DFT results

## Y2OBr2 in C2/m
r2SCAN+rVV10 results
remark: the magnetic order is undecided
net magnetic moment: 0.21 μB per atom

## Hf7TcO16 in Fm-3m
r2SCAN0 results
remark: the magnetic order is undecided
net magnetic moment: 0.04 μB per atom

## Hf4GaC2 in P63/mmc
r2SCAN results
net magnetic moment: 0.00 μB per atom

## Ta7Mo in Im-3m
r2SCAN results
net magnetic moment: 0.00 μB per atom

## PrY31Ag32 in Im-3m
r2SCAN results
remark: 4f moments left out
net magnetic moment: 0.00 μB per atom

## Sm3Pd7Ga4 in C2/m
r2SCAN results
remark: 4f moments left out
net magnetic moment: 0.00 μB per atom

## Sr3InAs3 in Cmce
r2SCAN results
net magnetic moment: 0.00 μB per atom

## TcBe16Sn8Ge7As32 in P-4
r2SCAN results
remark: the magnetic order is undecided
net magnetic moment: 0.02 μB per atom

## Ge5SeS4 in C2/m
r2SCAN+rVV10 results
net magnetic moment: 0.00 μB per atom

## V2B3 in Cmcm
r2SCAN+rVV10 results
net magnetic moment: 0.00 μB per atom

## Sc2SbTe in P63/mmc
r2SCAN results
net magnetic moment: 0.00 μB per atom

## BiSb3Te3 in R3m
r2SCAN+rVV10 results
net magnetic moment: 0.00 μB per atom

## Mn2FeB2 in P4/mbm
r2SCAN results
net magnetic moment: 1.31 μB per atom

## UCoGe in Pnma
r2SCAN results
remark: the magnetic order is undecided
net magnetic moment: 0.38 μB per atom
experiment: saturation moment per atom 0.017 μB

## LiPr2Ir2 in Immm
r2SCAN results
remark: 4f moments left out
net magnetic moment: 0.00 μB per atom

## Li2ZnSnO4 in I-4m2
r2SCAN results
net magnetic moment: 0.00 μB per atom

## CuCrAs2Se6 in C2
r2SCAN+rVV10 results
remark: the magnetic order is undecided
net magnetic moment: 0.30 μB per atom

## La2MgTiO6 in R-3
r2SCAN results
net magnetic moment: 0.00 μB per atom

## AgCd2GaS4 in Pmn21
r2SCAN+rVV10 results
net magnetic moment: 0.00 μB per atom

## Sr3CaCl4F4 in P4mm
HSE06 results
net magnetic moment: 0.00 μB per atom

## Ag8Hg16In7MoSe32 in P1
r2SCAN+rVV10 results
net magnetic moment: 0.00 μB per atom

## Tm5MgIn3 in P63/mcm
r2SCAN results
remark: 4f moments left out; the magnetic order is undecided
net magnetic moment: 0.09 μB per atom

## KBa2Pt in P-3m1
r2SCAN+rVV10 results
net magnetic moment: 0.00 μB per atom

## Rb16K7TlRh8Cl48 in P-3m1
HSEsol results
net magnetic moment: 0.00 μB per atom